Mg2SrAs2 (10-12) surface [P-3m1, trigonal], As termination above Mg
functional: r²SCAN+rVV10
computed Eg(surface): 1.55 eV

AgMgVO4 [Pnma], (100) surface, ending in half a plane of Mg over 3 O
functional: DFT (r2SCAN)
computed Eg(surface): 2.64 eV

Al2TeSe2 (110) surface [I4_1md, tetragonal], a half-occupied layer of Se termination above Al
functional: r²SCAN+rVV10
computed Eg(surface): 2.71 eV

SrGe2B2O8 (100) surface [Pnma, orthorhombic], O (out of 3 O) termination above 2 B, 2 O (out of 3 O) and 2 O
functional: DFT (r2SCAN)
computed Eg(surface): 4.69 eV

C30H28CuN8O6S2 (1-11) surface [P-1, triclinic], H (out of C2H2) termination above H (out of CH), O, a half-occupied layer of C4H6, H, C (out of CH), H, H2N, C2H (out of C2H2) and C
functional: r²SCAN+rVV10
computed Eg(surface): 1.34 eV

columbite-type V2NiO6 (010) surface, 2 O termination above 4 O
functional: r²SCAN+U
computed Eg(surface): 1.95 eV

ScGaO3 [P63cm], (11-20) surface, ending in Ga3O5 over O
functional: DFT (r2SCAN)
computed Eg(surface): 3.75 eV

C12H12BN8Tl (100) surface [P-1, triclinic], Tl termination above H
functional: r²SCAN+rVV10
computed Eg(surface): 4.44 eV

Bi3AsSe3 (001) surface [P2_1/m, monoclinic], BiSe termination above Se
functional: r²SCAN+rVV10
computed Eg(surface): 0.57 eV

BaNdInO4 [P21/c], (001) surface, ending in O over In
functional: DFT (r2SCAN)
remark: 4f levels left out
computed Eg(surface): 2.99 eV

Lu4Ba3O9 (0001) surface [R32, rhombohedral], Lu termination above 3 O
functional: DFT (r2SCAN)
computed Eg(surface): 1.11 eV

ScLa3O6 (01-12) surface [R-3, rhombohedral], O (out of LaO2) termination above LaO (out of LaO2) and La
functional: DFT (r2SCAN)
computed Eg(surface): 3.38 eV